Computed values

1. Ga4BP5 in I-4m2, No. 119, point defect Ge(P) (site 2 of 3), on 1 of 25 sublattice sites: HSE06 computed width of the largest electronic gap close to EF 1.081 eV, computed ε(lowest unoccupied) − ε(highest occupied) 0.000 eV
2. Rb2AgCl7 in C2/m, No. 12, neutral point defect V(Ag), cell size N_atoms = 40: HSE06 computed width of the largest electronic gap close to EF 1.742 eV, computed ε(lowest unoccupied) − ε(highest occupied) 0.000 eV
3. Sr2GdRuO6 in P2_1/c, No. 14: HISS (remark: not the ground state) computed width of the largest electronic gap close to EF 3.244 eV, computed ε(lowest unoccupied) − ε(highest occupied) 3.244 eV, max. atomic spin moment ms 6.912 μ_B
4. BaTl2S2 in R-3m, No. 166, point defect Cd(Tl), on 1 of 14 sublattice sites: HSE06 computed width of the largest electronic gap close to EF 0.850 eV, computed ε(lowest unoccupied) − ε(highest occupied) 0.696 eV, net μ_spin per cell 1 μ_B, max. atomic spin moment ms 0.140 μ_B
5. GaAl3P3As in Pm, No. 6, neutral point defect Al(P) (next to 3 Al and 1 Ga), cell size N_atoms = 32: AK13 computed width of the largest electronic gap close to EF 0.296 eV, computed ε(lowest unoccupied) − ε(highest occupied) 0.259 eV
6. Cu2InAlS2Se2 in C2, No. 5, point defect As(Se), on 1 of 10 sublattice sites: HSE06 computed width of the largest electronic gap close to EF 0.858 eV, computed ε(lowest unoccupied) − ε(highest occupied) 0.582 eV, net μ_spin per cell 1 μ_B, max. atomic spin moment ms 0.237 μ_B
7. Ca2AsH in Cmcm, No. 63: HSE06 computed width of the largest electronic gap close to EF 1.796 eV, computed ε(lowest unoccupied) − ε(highest occupied) 1.796 eV
8. GaPSe3Te in P1, No. 1: DD-r2SCANH computed width of the largest electronic gap close to EF 1.909 eV, computed ε(lowest unoccupied) − ε(highest occupied) 1.909 eV